Compound  Symmetry  Case  Theory  a-axis length [Å]  Lattice parameter b [Å]  c [Å]  Density [g/cc]  Average nearest-neighbor distance [Å]  Shortest Mg nearest-neighbour distance [Å]
Mg$_4$Se$_3$Te  Cm, #8  -3% biaxial strain parallel to (001)  PBEsol  15.26  4.179  7.574  3.546  2.573  2.541